Calculated properties

r2SCAN predicts that amorphous Si65Ca35 oxynitride with 29% N (remark: a learned potential made the glass) has a static dielectric constant of 9.14.

r2SCAN predicts that a-Hf21.8Si8.6Zr5.4O49.4N14.8 (remark: a learned potential made the glass) has a static dielectric constant of 17.2.

r²SCAN with HSE06's shift predicts that amorphous germanium-arsenic-selenium (34 at.% Ge, 26 at.% As and 40 at.% Se) (remark: a learned potential made the glass) has a refractive index at a wavelength of 1550 nm of 3.416.

r²SCAN+rVV10 predicts that a-Si23.9Ti7.1Li4.6O64.3 (remark: a learned potential made the glass) has a ρ of 2.492 g/cm3, a Young's modulus of 62.1 GPa, an average cation CN of 4.11, an average bond length of 1.721 angstrom and an E_form of -2.97 eV per atom.

r²SCAN with HSE06's shift predicts that amorphous indium-arsenic-selenium-sulfur (17 at.% In, 22 at.% As, 12 at.% Se and 49 at.% S) (remark: a learned potential made the glass) has a refractive index at a wavelength of 1550 nm of 2.559.

r²SCAN+rVV10 predicts that amorphous Zn42Zr30In28 oxide (remark: a learned potential made the glass) has a ρ of 5.890 g/cm3, a Young's modulus of 111 GPa, an average cation CN of 5.20, an average bond length of 2.085 angstrom and an E_form of -2.37 eV per atom.

a learned potential gives a-Si23Y12.4O64.6 a ρ of 3.287 g/cm3, a number density of 71.15 atoms/nm³ and an average cation coordination of 4.872.

r²SCAN with HSE06's shift predicts that a-Hf27La4.8Si2.4O65.9 (remark: a learned potential made the glass) has a calculated Tauc gap of 5.56 eV and a refractive index at a wavelength of 633 nm of 2.037.

r2SCAN predicts that amorphous germanium-arsenic-antimony-sulfur (6 at.% Ge, 14 at.% As, 16 at.% Sb and 64 at.% S) (remark: a learned potential made the glass) has a static dielectric constant of 11.1.

r²SCAN+rVV10 predicts that a-Si26.7Ca7.5Y7.5O30.9N27.4 (remark: a learned potential made the glass) has a ρ of 3.341 g/cm3, a Young's modulus of 123 GPa, an average cation CN of 4.87, an average bond length of 2.036 angstrom and an E_form of -2.31 eV per atom.

r²SCAN+rVV10 gives amorphous silver-germanium-arsenic-sulfur (5 at.% Ag, 50 at.% Ge, 12 at.% As and 33 at.% S) (remark: a learned potential made the glass) a ρ of 4.368 g/cm3, a Young's modulus of 42.1 GPa, a mean number of nearest neighbours of 3.39, an average bond length of 2.452 angstrom and an E_form of -0.0371 eV per atom.

r²SCAN with HSE06's shift gives amorphous indium-arsenic-sulfur (15 at.% In, 27 at.% As and 58 at.% S) (remark: a learned potential made the glass) a refractive index at a wavelength of 1550 nm of 2.535.

r²SCAN+D3 gives amorphous gallium-arsenic-sulfur (9 at.% Ga, 46 at.% As and 45 at.% S) (remark: a learned potential made the glass) an E_form of -0.150 eV per atom.

r²SCAN with HSE06's shift predicts that amorphous germanium-selenium-sulfur (49 at.% Ge, 30 at.% Se and 21 at.% S) (remark: a learned potential made the glass; this method failed a lab check: Tauc gap, between like materials) has a calculated Tauc gap of 0.901 eV.

r2SCAN predicts that amorphous tin-germanium-selenium-sulfur (8 at.% Sn, 29 at.% Ge, 42 at.% Se and 21 at.% S) (remark: a learned potential made the glass) has a static dielectric constant of 10.5.

r2SCAN gives a-Ta23Si6.5O70.5 (remark: a learned potential made the glass) a static dielectric constant of 14.6.